DFT results

clean α-Al2O3(0001) surface, Cl atom (bonded to Al of the surface) of reacted Cl2 (split into Cl (on O) and Cl (on Al)), adsorption density 0.73 nm⁻²
functional: HSE06 ΔSCF on r2SCAN+rVV10 geometries
remark: its lab check passed, but had no case like this; other products may be lower
Cl 2p3/2 core-level binding energy (CLBE, from the surface's pre-adsorption vacuum level, aligned to one measured peak): 202.76 eV

reaction Al(N(CH3)2)(CH3)* → Al(N(CH3)2)* + CH3* on Mo(111)
functional: optB88-vdW//rev-vdW-DF2
remark: the same calculation in rev-vdW-DF2 missed its lab check
activation energy from the adsorbed reactant: 0.37 eV

Rh (#225), substitutional nickel dopant (Ni_Rh)
functional: r2SCAN
remark: not checked against measurements
solution energy of Ni relative to bulk Ni: 0.25 eV

the reaction SiH3OH* → SiH3* + OH* on Ru(0001)
functional: RPBE//rev-vdW-DF2
remark: it probably has a faster way to split; only an estimate, as no saddle converged; a reactant or product has no intact minimum
transition-state level on the energy profile, with the gas-phase reactant as zero: -0.80 eV

aqueous cleavage of the Si-O bond of SiF2-O in the ring SiF2O(SiH2O)3 (a cluster model of SiO2) by HF with H3O⁺, 3 additional explicit water molecules, 1 M preassociated etchant, associative pathway
functional: LC-ωPBE-D3(BJ)/SMD//B3LYP-D4
remark: this method missed its lab check
complexation free energy at 25 °C (reactant complex minus separated reactants): 34.8 kJ/mol
activation free energy ΔG‡ from the isolated reactants to TS1 at 25 °C (H transfer with formation of the Si-F bond): 57.9 kJ/mol
ΔG(INT1, adduct) at 25 °C relative to separated reactants: 43.6 kJ/mol
Gibbs free energy of the second intermediate (adduct) relative to the separated reactants at 25 °C: 50.2 kJ/mol
ΔG(separated reactants → adduct IM3) at 25 °C: 54.7 kJ/mol
G(product complex) − G(separated reactants) at 25 °C: 46.0 kJ/mol

α-cristobalite SiO2(101) with 4.9 single silanols per nm², etch step (*O)Si(OH)3 + HF(g) → *OH + SiF(OH)3(g) (HF breaking the last Si-O back bond; once the site has reacted with 2 H2O), 1.63 nm² cell
functional: transition-state theory on rev-vdW-DF2//r2SCAN+rVV10
remark: r2SCAN+rVV10 missed its lab check on barriers
log10 reaction rate (s⁻¹ per free site, from gas, 1 Torr, 250 °C): -5.3
log10 reaction rate (s⁻¹ per free site, from gas, 1 Torr, 600 °C): -2.5
log10(k/s⁻¹) for barrier crossing from the adsorbed state at 25 °C: -11.2
log10(k/s⁻¹) for barrier crossing from the adsorbed state at 250 °C: -1.2
log10(k/s⁻¹) for barrier crossing from the adsorbed state at 600 °C: 4.2

reaction 13/3 [Al(CH3)2Cl]2(g) + TiI4(g) → Al3Ti(s) + 13/3 Al(CH3)Cl2(g) + 4/3 AlI3(g) + 13 CH3(g)
functional: ωB97M(2) with measured sublimation enthalpies and rev-vdW-DF2's formation energy of the solid
remark: the same calculation in ωB97M-V missed its lab check
heat of reaction at 298 K (ΔH): 28.10 eV

zb-Ga0.75Sc0.25N:Al with Al on 25% of cation sites, zero stress, one Ga24Sc12Al12N48 special quasirandom structure (SQS)
functional: PBEsol
remark: not checked against measurements
energy referenced to the wurtzite polymorph: 53.9 meV per formula unit

K + Ti system (two neutral atoms in free space), lowest potential curve found, separated-atom asymptote set to zero
functional: scalar-relativistic r2SCAN
remark: not checked against measurements; r2SCAN's free Ti atom has a configuration that isn't the lowest in CCSD(T)
two-body interaction energy at 1.4 Å separation: 18.21 eV
two-body interaction energy at 1.5 Å separation: 12.36 eV
two-body interaction energy at 1.6 Å separation: 8.339 eV
two-body interaction energy at 1.8 Å separation: 3.786 eV
two-body interaction energy at 2 Å separation: 1.745 eV
two-body interaction energy at 2.2 Å separation: 0.771 eV

germanium dangling bond with three germanium neighbors after hydrogen addition, close to the interface of SiO2 with Ge(001), 0.7 Å deep in Ge, measured from interface 1
functional: r2SCAN
remark: one site in one model; shallow levels aren't counted; a lower structure may be missing
charge state of lowest formation energy over the whole Ge band gap: 0.00 e

aqueous conversion of [Hg(C3H4N2)(OH)(H2O)]⁺ (T-shaped, singlet, ligand bound by 1 ring N, protonated at ring N) to [Hg(C3H4N2)(OH)]⁺ (linear, singlet, ligand bound by 1 ring N, protonated at ring N), balanced by liquid water; ligand, in any protonation state: imidazole
functional: LC-ωPBE-D3(BJ)/SMD//B3LYP-D4 with no outer waters
remark: not checked against measurements
standard ΔG at 25 °C: -6.3 kJ/mol

amorphous oxide of In and Ga in the atomic ratio 1:1, In atom (bonded to 5 O; 3.51 Å from the defect) at an O vacancy holding one H (charge -1; as H on metal; the missing O was bonded to 4 In; nearest metals In at 2.1 Å, In at 2.3 Å, In at 2.3 Å, In at 2.6 Å and Ga at 3.1 Å)
functional: r2SCAN
remark: such values missed their lab check, which had only other elements; a learned potential made the glass; it may ionize in a larger cell; metals trap two of the electrons, and in HSE06 such forms are almost never as stable as charge +1
C_Q (e²qQ/h) of ¹¹⁵In: -185 MHz
asymmetry η_Q of the quadrupole coupling tensor: 0.52

amorphous In-Ga oxide (In:Ga = 3:1), In atom (neighbours O at 2.03, 2.09, 2.13 and 2.24 Å; nearest metal In at 2.90 Å; 2.02 Å from the defect) at an O vacancy holding one H (charge 0; as H on metal; the missing O was bonded to 2 In and 1 Ga; nearest metals In at 2.0 Å, In at 2.1 Å, In at 3.4 Å, In at 3.5 Å and In at 3.7 Å)
functional: r2SCAN
remark: a learned potential made the glass; this form is never the stable one in HSE06
s contribution to the local spin moment in the PAW sphere: 0.048 electrons
p-orbital spin population in the atom's PAW sphere: 0.052 electrons
d component of the site-projected spin magnetisation (PAW sphere): 0.014 electrons

c-Si, zinc–boron complex (Zn_Si–B_Si), charge 0, spin 1/2, about Cs symmetry, nucleus: Si with 4 Si at 2.36 to 2.37 Å, 3.81 Å from the atom with the most spin, mean of 2 alike, the higher in isotropic coupling's size of 2 such
functional: DD-PBE0 on HSE06 geometries
remark: the ground state is unsure; probably depends on the cell's size
atomic spin population (Voronoi partitioning): 0.027 electrons

S vacancy near the a-HfO2/monolayer-MoS2 interface, 1.5 Å into the monolayer MoS2 from interface 2, at a site bonded to 3 Mo, Fermi level at the VBM of monolayer MoS2, against orthorhombic S8
functional: HISS
remark: one site in one model; not checked against measurements
E_form(q = +1): 2.95 eV
E_form(q = 0): 3.15 eV
E_form(q = -2): 6.26 eV

fragmentation of adsorbed SiH3SiH2SiH2 into SiH2SiH2 and SiH3 adspecies on Si-terminated NbSi2(10-12)
functional: harmonic transition-state theory on RPBE//rev-vdW-DF2
remark: an adsorbate has partly split
log10(k_rev/s⁻¹) at 300 °C, per site at unit coverages: 3.5